Crystal, Symmetry, Theory, MLIP-relaxed volume (no DFT relaxation) [A^3/atom], "MLIP formation energy (MLIP-relaxed structure, no DFT relaxation) [eV/atom]", "MLIP energy above competing phases (MLIP-relaxed structure, no DFT relaxation) [meV per atom]"
Sc3B3N, "Cmcm, no. 63", "a learned potential, on a structure that the potential relaxed and DFT didn't", 11.24, -1.125, 55
Cs4Ti3Te8, R-3m, "a learned potential, on a structure that the potential relaxed and DFT didn't", 33.69, -0.868, 158
CuSc3Zr2Te3, "P63/mcm, no. 193", "a learned potential, on a structure that the potential relaxed and DFT didn't", 20.30, -0.766, 151
Ni2Ir2Cu, C2/m, "a learned potential, on a structure that the potential relaxed and DFT didn't", 12.25, 0.049, 89
Na2SrAu2, "P42/mnm, no. 136", "a learned potential, on a structure that the potential relaxed and DFT didn't", 26.42, -0.313, 72
Tl2ReTcS4, "P1, no. 1", "a learned potential, on a structure that the potential relaxed and DFT didn't", 22.80, -0.516, 14
Sn4Ge13, "C2, no. 5", "a learned potential, on a structure that the potential relaxed and DFT didn't", 26.05, 0.177, 177
BaTi2N3, "I4/mmm, no. 139", "a learned potential, on a structure that the potential relaxed and DFT didn't", 13.39, -1.384, 138